First-principles data

formula & symmetry & method & remark & net spin moment [Bohr magnetons per atom] \\
\hline
LiCu$_{2}$SbS$_{4}$ & I-4 & r2SCAN+rVV10 & - & 0.00 \\
Rb$_{2}$NaInF$_{6}$ & Fm-3m & r2SCAN & - & 0.00 \\
Ag6VF12 & R-3 & r2SCAN & the magnetic order is undecided & 0.05 \\
CaFeF$_{5}$ & P2$_{1}$/c & r2SCAN+U & - & 0.00 \\